| Compound | Symmetry | Case | Method | Remark | Initial-state Ti 2p binding-energy shift from the perfect crystal (mean over 3 atoms 2.1 Å from the defect's centre) [eV] |
|---|---|---|---|---|---|
| rutile TiO2 | P42/mnm | vacancy of O next to interstitial H, charge +1 | r2SCAN meta-GGA | such values missed their lab check, which had only other elements; the H fills the vacancy | -0.17 |